Calculated properties

Hf<sub>3</sub>Zr<sub>3</sub>W<sub>4</sub>N<sub>6</sub>S<sub>8</sub>Br<sub>4</sub>F<sub>2</sub> (P3, trigonal) / r2SCAN meta-GGA / ΔE<sub>f</sub>: -1.7 eV atom⁻¹
rocksalt HfN / GGA-PBEsol / bulk modulus B: 286 GPa; vs measured: bulk modulus = 306 GPa (rock salt)
PbGeTeO<sub>6</sub> (P312, trigonal) / HSE06 hybrid DFT / calculated min. direct gap: 3.83 eV / calculated energy gap including spin-orbit interaction: 3.33 eV
Gd<sub>2</sub>Hf<sub>2</sub>O<sub>7</sub> (Fd-3m, cubic) / r2SCAN meta-GGA / V/N: 13 Å^3/atom
Sc<sub>2</sub>(CN<sub>2</sub>)<sub>3</sub> (R-3c, rhombohedral) / r2SCAN meta-GGA / calculated min. direct gap: 3.73 eV
RaCu2ThS4 (C2/m), elements: metals / r2SCAN meta-GGA / E<sub>form</sub> of the lowest-energy stoichiometric antisite pair: 3.13 eV
TiTa2C3 (P-3m1) / r2SCAN meta-GGA / elastic shear modulus: 225 GPa / modulus of elasticity: 544 GPa
Nb<sub>4</sub>KrF<sub>22</sub> (P-1, triclinic) / HSE06 hybrid DFT / calculated min. direct gap: 5.51 eV
Ta<sub>2</sub>CN (P4/mmm, tetragonal) / r2SCAN meta-GGA / net magnetic moment μ: 0.0 Bohr magnetons per atom
tetragonal β-Bi<sub>2</sub>O<sub>3</sub> / HSEsol / net magnetic moment μ: 0.0 Bohr magnetons per atom
TiMoAl<sub>2</sub>Si<sub>2</sub> (P4/mmm, tetragonal) / r2SCAN meta-GGA / net magnetic moment μ: 0.0 Bohr magnetons per atom
orthorhombic MoO<sub>3</sub>, (010)-oriented surface / r2SCAN+U / IP: 8.8 eV; vs measured: MoO3 (Pnma): ionisation energy = 9.5 eV
ZB InAs / HSE06 hybrid DFT / calculated bandgap energy: 0.3 eV; vs measured: band gap = 0.35 eV (bulk)
Ca<sub>5</sub>Si<sub>2</sub>O<sub>8</sub>(CO<sub>3</sub>) (P2<sub>1</sub>/c, monoclinic) / r2SCAN meta-GGA / density: 3.05 g/cm3 / formation energy ΔE<sub>cp</sub> relative to the most competing phases: -4 meV/atom / cohesive energy: 6.18 eV atom⁻¹; vs measured: density = 3.005 g/cm³ (spurrite, natural)
Be<sub>13</sub>Al<sub>2</sub>Si<sub>13</sub>P<sub>28</sub> (P1, triclinic) / LAK / net magnetic moment μ: 0.0 Bohr magnetons per atom
KY<sub>3</sub>O<sub>4</sub>F<sub>2</sub> (P-3m1, trigonal) / r2SCAN+rVV10 / net magnetic moment μ: 0.0 Bohr magnetons per atom
ordered Zr<sub>0.5</sub>Ti<sub>0.5</sub>Rh<sub>3</sub> (P6<sub>3</sub>/mmc, hexagonal) / r2SCAN meta-GGA / ΔE<sub>f</sub>: -0.7 eV atom⁻¹
HgMo<sub>2</sub>Te<sub>4</sub> (P-3m1, trigonal) / the study of doping limits (r2SCAN+rVV10, against HSE06's band edges) / n-type dopability limit below the conduction-band minimum (CBM): -0.82 eV
anatase TiO2 (I41/amd) / r2SCAN+rVV10 / bulk modulus B: 201 GPa; vs measured: bulk modulus = 183 GPa (anatase)
Ir<sub>2</sub>Ge<sub>3</sub> (P6<sub>3</sub>/mmc, hexagonal) / r2SCAN meta-GGA / bulk modulus B: 176 GPa
CaSn<sub>2</sub>N<sub>2</sub> (R-3m, rhombohedral), (0001)-oriented surface / r2SCAN+rVV10 / surface energy: 0.2 J/m^2
Sr2Bi2O2S3 (C2/m) / r2SCAN meta-GGA / V/N: 23 Å^3/atom
Sr<sub>8</sub>Ca<sub>8</sub>Y<sub>7</sub>Ru<sub>8</sub>O<sub>45</sub>(BO<sub>3</sub>) (P1, triclinic) / r2SCAN meta-GGA / ΔE<sub>f</sub>: -2.7 eV atom⁻¹
RbScTeS (R-3m, rhombohedral), elements: metals / r2SCAN+rVV10 / E<sub>form</sub> of the lowest-energy stoichiometric antisite pair: 2.64 eV